Computed values

crystal	space group	method	G-modulus [GPa]	Young's modulus [GPa]
KTmS2	R-3m	r²SCAN+rVV10	34	85
Zr3Ag	Fm-3m	r²SCAN+rVV10	22.4	62.2
Zr2Cl3	P-3m1	r²SCAN+rVV10	23	59
Tc2OsC	P-6m2	DFT (r2SCAN)	237	589